NiRh₅Se₈ (space group F4̄3m)
functional: r2SCAN
energy of formation: -0.46 eV/atom

RbZn13 (space group Fm-3c)
functional: r2SCAN
energy of formation: -0.08 eV/atom

Bi₁₂Rh₄Sr (space group Im3̄)
functional: r2SCAN+rVV10
energy of formation: -0.29 eV/atom

GaMg₂Zn₃ (space group Fmmm)
functional: r2SCAN
energy of formation: -0.10 eV/atom

Rh5Pt (space group Cmmm)
functional: r2SCAN
energy of formation: -0.02 eV/atom

F₈In₂KW (space group C2/m)
functional: r2SCAN+U
energy of formation: -2.54 eV/atom

Ga₂S₂Te₂Zn (space group P1)
functional: r2SCAN+rVV10
energy of formation: -0.63 eV/atom

CuGaTa₄ (space group I422)
functional: r2SCAN
energy of formation: -0.15 eV/atom

AgMnZr₆ (space group I4/mmm)
functional: r2SCAN
energy of formation: 0.04 eV/atom

AuNi₂Pt₈ (space group C2/m)
functional: r2SCAN
energy of formation: -0.04 eV/atom

Al₃IrLa₃Sn₂ (space group P6̄2m)
functional: r2SCAN
energy of formation: -0.80 eV/atom

Al₇Cu₂Y₃ (space group R3̄m)
functional: r2SCAN
energy of formation: -0.54 eV/atom

RbLiMgSe2 (space group C2/m)
functional: r2SCAN+rVV10
energy of formation: -1.48 eV/atom

MgNiSrZn₂ (space group Imm2)
functional: r2SCAN
energy of formation: -0.13 eV/atom

ZrCuGaAl (space group Pmmm)
functional: r2SCAN
energy of formation: -0.46 eV/atom

AuCoTi₄ (space group P4/mmm)
functional: r2SCAN
energy of formation: -0.32 eV/atom

K₂O₆PuU (space group Fm3̄m)
functional: r2SCAN+U
energy of formation: -3.01 eV/atom

AgAu₄Pd (space group P1̄)
functional: r2SCAN
energy of formation: -0.07 eV/atom

H₅Li₂Pd (space group Cmcm)
functional: r2SCAN
energy of formation: -0.26 eV/atom

FKSe₂Zr (space group P2₁/m)
functional: r2SCAN+rVV10
energy of formation: -2.25 eV/atom

Ag₃LaP₂S₈ (space group C2/c)
functional: r2SCAN
energy of formation: -0.71 eV/atom

CuGa₄Ni₃Y₂ (space group P4̄m2)
functional: r2SCAN
energy of formation: -0.57 eV/atom

Cs₂GdTe₄Y (space group P3̄m1)
functional: r2SCAN+rVV10
energy of formation: -1.66 eV/atom

O₈PaU₂ (space group Pmma)
functional: r2SCAN
energy of formation: -3.54 eV/atom